{"compound": "ordered Ba0.5Ca0.5NiSi", "space_group": "P4mm", "method": "r²SCAN", "DOS within ~0.4 eV of EF [states/eV per atom]": 0.667}
{"compound": "LaPd2SbP", "space_group": "Cmme", "system": "Ag substituting for Pd (5-fold site), 1 in 12", "method": "r2SCAN+SOC", "remark": "doubtful: it includes the strain energy of another functional's geometry", "substitutional energy [eV]": 1.53}